Compound & Space group & Functional & Result \\
\hline
YMg5 & P-62m, No. 189 & DFT-r2SCAN & 4d-projected local density of states at the Fermi level per eV per yttrium atom 1.21 \\
La2YSi2 & P4/mbm, No. 127 & DFT-r2SCAN & 5d-projected local density of states at the Fermi level per eV per lanthanum atom 0.19; 4f-projected local density of states at the Fermi level per eV per lanthanum atom 0.051; 4d-projected local density of states at the Fermi level per eV per yttrium atom 0.38; 3p-projected local density of states at the Fermi level per eV per silicon atom 0.21 \\